Calculated properties

When the reaction Al(CH3)2ClF* → Al(CH3)2F* + Cl* on Al-terminated Al3Ti(110) is calculated with RPBE//rev-vdW-DF2 (remark: this method puts whole depositions too far uphill), the ΔE_rxn (species adsorbed separately) is 0.34 eV.